When In2GaAlN4 (Cm) is calculated with AM05, the electron effective mass is 0.10 m_e.

When CoF2 (P42/mnm, #136) is calculated with PBE (remark: not the ground state; doubtful), the electron effective mass is 5.70 m_e.

When WMo3S3Se5 (P3m1) (+1.6% biaxial strain in the (0001) plane) is calculated with GFN1-xTB (tight binding), the electron effective mass is 0.99 m_e.

We ran PBEsol on Si2GeO6 (C2, #5) (-2% biaxial strain in the (001) plane) and found that its electron effective mass is 0.52 m_e.

We ran PBEsol on ZrAl2PbO6 (P4/mmm, #123) and found that its electron effective mass is 0.68 m_e.

When Sn2STe (Pm, #6) is calculated with PBE (remark: doubtful), the electron effective mass is 0.19 m_e.

We ran PBEsol on PbSO4 (Pmn21) (on the lattice of CdSO4) and found that its electron effective mass is 0.59 m_e.

We ran PBEsol on GaSc4Y2N7 (R3m, #160) (on the lattice of Y2Sc4InN7) (remark: doubtful: the gap is so narrow that the bands may be inverted) and found that its electron effective mass is 0.27 m_e.

When 8H-SiC is calculated with GLLB-SC, the electron effective mass is 0.39 m_e. When SiC (phase not stated) is measured, the electron mass is 0.6 m_e.

When Al2LuLaO6 (P-3m1, #164) (+0.75% biaxial strain in the (11-20) plane) is calculated with PBE, the electron effective mass is 0.38 m_e.

When AgNO2 (Imm2, #44) (-1.2% uniaxial strain along [100]) is calculated with r2SCAN+D3(BJ), the electron effective mass is 1.61 m_e.

When tetragonal InLiO2 (-3% biaxial strain in the (001) plane) is calculated with r2SCAN+rVV10, the electron effective mass is 0.29 m_e.

When wurtzite BN (+3% uniaxial strain along [0001]) is calculated with PBE, the electron effective mass is 0.42 m_e.

We ran PBE on AlGaInP3 (P3m1, #156) (+3.6% shear strain between [1-100] and [0001]) and found that its electron effective mass is 0.11 m_e.

We ran PBE on K2NiF4-type MnSr2O4 (-0.8% biaxial strain in the (001) plane) (remark: doubtful) and found that its electron effective mass is 0.38 m_e.

We ran LAK on a 2D form of WSeS (+1.5% uniaxial strain along a shortest lattice vector) and found that its electron effective mass is 0.31 m_e.